Simulation summary

V₃CoIr₂ [C2/m, No. 12] by r2SCAN → ΔHf -0.39 eV/atom
L12 Pt₃Pd by PBEsol → ΔHf -0.03 eV/atom